Calculated properties

formula, space group, functional, remark, ΔH_f [eV atom⁻¹], measured
Hg2Cd2Se3Te, Pm, PBEsol, -, -0.34, -
ordered Mg0.5Zn0.5O, Pmmn, vdW-DF-C09, doubtful: it includes the strain energy of another functional's geometry, -2.29, -
ReTiMoS6, P3m1, rVV10, -, -0.88, -
Ag8In, I4/mmm, PBEsol+D3(BJ), doubtful: it includes the strain energy of another functional's geometry, 0.00, -
NaCl, P42/mnm, PBEsol, -, -1.76, "NaCl (Fm-3m): formation enthalpy -411 kJ/mol (298 K, bomb calorimetry)"
Li2HgGeS2Se2, C2, PET-OMat-S+D3(BJ) (machine-learned potential), -, -0.75, -
Bi4Se4IBr3, Cm, r²SCAN+D4, doubtful: it includes the strain energy of another functional's geometry, -0.69, -
CuAl4GaO8, R3m, RPA@r²SCAN, -, -2.77, -
SrAuSi, P63/mmc, r²SCAN-L, -, -0.62, -
Au2ZnGeTe4, I-42m, r²SCAN, -, -0.14, -
BaZnIn3, I4mm, MS-PBEl, -, -0.42, -
YCuSSe, Cmm2, r²SCAN+SOC, -, -1.48, -